1. AgCu₃Ga₂ (P3m1, No. 156): PET-OMat-S (machine-learned potential) single-crystal elastic constant C44 21.17 GPa, νH 0.399, aggregate compressional wave velocity VP 3.878 km/s, polycrystalline shear wave velocity 1.593 km/s, elastic Debye temperature θD 220.1 K
2. Pb4SnS3Se2 (I4mm): PET-OMAD-S (machine-learned potential) single-crystal elastic constant C44 10.16 GPa, νH 0.305, aggregate compressional wave velocity VP 3.300 km/s, polycrystalline shear wave velocity 1.747 km/s, elastic Debye temperature θD 195.3 K
3. Ba3Si5 (P-62m): PET-OMAD-S (machine-learned potential) single-crystal elastic constant C44 32.52 GPa, νH 0.212, aggregate compressional wave velocity VP 4.432 km/s, polycrystalline shear wave velocity 2.680 km/s, elastic Debye temperature θD 291.9 K
4. CsIBr₂ (P6₃/mmc, No. 194): BEEF-vdW (remark: doubtful: it relaxed to a cell whose proportions differ from the given one's by over 8%) single-crystal elastic constant C44 -0.89 GPa
5. NaSnAs (P3m1): PET-MAD-S 1.6 (machine-learned potential) single-crystal elastic constant C44 13.52 GPa, νH 0.261, aggregate compressional wave velocity VP 3.603 km/s, polycrystalline shear wave velocity 2.050 km/s, elastic Debye temperature θD 225.7 K
6. AgSO₄ (I4̄, No. 82): MACE-MPA-0 (machine-learned potential) (remark: doubtful: it relaxed to a cell whose proportions differ from the given one's by over 8%) single-crystal elastic constant C44 11.81 GPa, νH 0.209, aggregate compressional wave velocity VP 2.967 km/s, polycrystalline shear wave velocity 1.799 km/s, elastic Debye temperature θD 236.2 K
7. TiNb₅N₆ (P6̄2m, No. 189): PET-OMat-S (machine-learned potential) single-crystal elastic constant C44 150.0 GPa, νH 0.276, aggregate compressional wave velocity VP 8.264 km/s, polycrystalline shear wave velocity 4.595 km/s, elastic Debye temperature θD 690.8 K
8. In₅Ga₂N₃As₄ (R3m, No. 160): PET-OMAD-S (machine-learned potential) single-crystal elastic constant C44 22.94 GPa, νH 0.361, empirically estimated Vickers hardness 3.366 GPa, aggregate compressional wave velocity VP 4.146 km/s, polycrystalline shear wave velocity 1.931 km/s, elastic Debye temperature θD 234.9 K
9. Pd₄Pt₄Ag (I4/mmm, No. 139): EAM (force field) single-crystal elastic constant C44 81.20 GPa, frequency of the highest optical mode at Γ in the computed cell 186.9 cm⁻¹, formation energy referenced to the I4/mmm phases of Pt₈Ag and Pd₈Ag -9.568 meV per atom, νH 0.383, aggregate compressional wave velocity VP 4.373 km/s, polycrystalline shear wave velocity 1.908 km/s
10. Sc₂SbTe (P6̄m2, No. 187): PET-MAD-S 1.6 (machine-learned potential) single-crystal elastic constant C44 59.66 GPa, νH 0.246, aggregate compressional wave velocity VP 4.722 km/s, polycrystalline shear wave velocity 2.741 km/s, elastic Debye temperature θD 305.9 K
11. Ca₂AuCu (Fm3̄m, No. 225): PBEsol single-crystal elastic constant C44 26.82 GPa, unscreened plasma energy averaged over polarisation directions 6.250 eV, direction-averaged ρλ 9.174 10⁻¹⁶ Ω m², νH 0.306, aggregate compressional wave velocity VP 3.541 km/s, polycrystalline shear wave velocity 1.871 km/s
12. Li2HgI4 (P-42m): PET-OMAD-S (machine-learned potential) single-crystal elastic constant C44 7.33 GPa, νH 0.324, aggregate compressional wave velocity VP 1.880 km/s, polycrystalline shear wave velocity 0.960 km/s, elastic Debye temperature θD 97.75 K
13. Cd₂ZnS₂Te (P3m1, No. 156): Stillinger-Weber (force field) single-crystal elastic constant C44 29.49 GPa, νH 0.293, aggregate compressional wave velocity VP 4.647 km/s, polycrystalline shear wave velocity 2.514 km/s, elastic Debye temperature θD 282.9 K
14. CsLiCdTe2 (I-4m2): MACE-MPA-0+D3(BJ) (machine-learned potential) single-crystal elastic constant C44 10.67 GPa, νH 0.260, aggregate compressional wave velocity VP 2.580 km/s, polycrystalline shear wave velocity 1.470 km/s, elastic Debye temperature θD 151.0 K
15. Al₃NPAs (P3m1, No. 156): PBEsol single-crystal elastic constant C44 38.17 GPa, νH 0.320, empirically estimated Vickers hardness 5.776 GPa, aggregate compressional wave velocity VP 6.747 km/s, polycrystalline shear wave velocity 3.474 km/s, elastic Debye temperature θD 445.8 K
16. MgLuNS (P4/mmm, No. 123): PET-OMat-S+D3(BJ) (machine-learned potential) single-crystal elastic constant C44 65.21 GPa, νH 0.214, aggregate compressional wave velocity VP 5.999 km/s, polycrystalline shear wave velocity 3.620 km/s, elastic Debye temperature θD 480.9 K
17. TiWCu (I4mm, No. 107): SevenNet-l3i5 (machine-learned potential) (remark: doubtful: it relaxed to a cell whose proportions differ from the given one's by over 8%) single-crystal elastic constant C44 70.32 GPa, νH 0.342, aggregate compressional wave velocity VP 4.027 km/s, polycrystalline shear wave velocity 1.972 km/s, elastic Debye temperature θD 268.4 K
18. Ir₄Ga₃Zn (P4/mmm, No. 123): PET-OMat-S (machine-learned potential) single-crystal elastic constant C44 80.41 GPa, νH 0.322, aggregate compressional wave velocity VP 4.602 km/s, polycrystalline shear wave velocity 2.359 km/s, elastic Debye temperature θD 325.1 K
19. MgZnPb₂As₄ (I4̄, No. 82): MACE-MPA-0 (machine-learned potential) single-crystal elastic constant C44 16.84 GPa, νH 0.380, aggregate compressional wave velocity VP 3.398 km/s, polycrystalline shear wave velocity 1.497 km/s, elastic Debye temperature θD 164.8 K
20. TiTa₂Sb (P4₂/mmc, No. 131): SevenNet-0 (machine-learned potential) single-crystal elastic constant C44 67.89 GPa, νH 0.344, aggregate compressional wave velocity VP 4.801 km/s, polycrystalline shear wave velocity 2.344 km/s, elastic Debye temperature θD 296.7 K
21. KAuICl (R3m): r2SCAN single-crystal elastic constant C44 -0.41 GPa
22. La₂MgO₂ (I4/mmm, No. 139): SevenNet-l3i5 (machine-learned potential) single-crystal elastic constant C44 13.91 GPa, νH 0.382, aggregate compressional wave velocity VP 3.678 km/s, polycrystalline shear wave velocity 1.607 km/s, elastic Debye temperature θD 186.2 K
23. Ti₂TaPd (P4/mmm, No. 123): MACE-MPA-0 (machine-learned potential) single-crystal elastic constant C44 62.83 GPa, νH 0.368
24. MnCoF₆ (R3̄, No. 148): PET-OMat-S (machine-learned potential) (remark: not the ground state) single-crystal elastic constant C44 50.33 GPa, νH 0.109, aggregate compressional wave velocity VP 4.378 km/s, polycrystalline shear wave velocity 2.900 km/s, elastic Debye temperature θD 404.7 K